DFT-r2SCAN run on (100)-oriented ThCoSi3 surface (I4mm), film 6.2 angstroms in thickness finished: work function = 3.92 eV
r2SCANh run on ordered ZrSnS3.5Se0.5 (Cm) finished: calculated widest gap near the Fermi level = 1.101 eV, calculated gap between filled and empty levels = 1.101 eV
DFT (LDA) run on (100)-oriented WCrSi4 surface (Cmmm), film 6.6 angstroms in thickness (remark: doubtful) finished: surface energy = 2.41 J/m2
DFT-PBE run on (001)-oriented NbV2Si6 surface (C222), film 6.5 angstroms in thickness finished: mean distance to the nearest neighbour = 2.521 Å, distance between the film's outermost nuclei = 4.486 Å, shortest distance between two atoms = 2.446 Å
DFT-r2SCAN run on (100)-oriented rutile TiO2 surface (P42/mnm), film 6.9 angstroms in thickness finished: electron affinity = 5.69 eV; vs measured: TiO2 (rutile, P42/mnm): electron affinity = 3.9 eV (approximate)
DFT-PBE run on (110)-oriented ZnSe surface, film 11.9 angstroms in thickness (remark: doubtful: it includes the strain energy of another functional's geometry) finished: surface energy = 0.31 J/m2; vs measured: surface energy = 0.6 J/m² ((110) face, fracture energy, fracture experiments)
rVV10 run on TaSTe (R3m), sheet, 1 layer finished: cleavage energy = 0.47 J/m2
DFT-r2SCAN run on NbWAl6 (P4/mmm), Zn at the Al position (next to 8 Al and 4 W), x_Zn = 8.33% finished: lattice constant a = 3.805 Å, lattice constant c = 8.409 Å, mean distance from the doped site to its 12 nearest neighbours = 2.766 Å, change in volume per atom = -0.596 %
DFT (LDA) run on SnSi5 (C2/m) finished: lattice constant a = 13.11 Å, lattice constant b = 3.944 Å, lattice constant c = 11.20 Å
DFT (LDA) run on ordered HfS0.5SeTe0.5 (P3m1), Br at the Te position, x_Br = 11.1% (remark: doubtful) finished: density of states within about 0.4 eV of the Fermi level = 0.175 states/eV per atom
EAM (force field) run on ordered W0.2Mo0.8 (C2/m) finished: volume = 15.7 Å³/atom
DFT-r2SCAN run on Si3C (P-4m2), Co substituting for Si (next to 2 C), 1 in 24 finished: density of states within about 0.4 eV of the Fermi level = 0.181 states/eV per atom, spin polarisation near the Fermi level = -19.71 %, net spin moment of the cell = 1.445 μB, largest spin moment on one atom = 1.210 μB
DFT-PBEsol run on (110)-oriented Nb2WMo2 surface (C2/m), film 4.2 angstroms in thickness finished: work function = 4.28 eV
DFT-PBE run on HfTi2C3 (P-3m1) (remark: without LO-TO splitting) finished: top optical phonon = 682 cm-1
DFT-PBE run on (001)-oriented rutile GeO2 surface (P42/mnm), film 7.2 angstroms in thickness finished: electron affinity = 6.39 eV
PW91 run on ordered PdSi0.75Ge0.25 (R3) (remark: doubtful: the average over energy may be far from the value at the Fermi level itself, and can even change the other way) finished: density of states within about 0.4 eV of the Fermi level = 0.364 states/eV per atom